First-principles data

- Co2 Li6 O7 [P-1]: r2SCAN+U magnetic moment per atom 0.0 μ_B/atom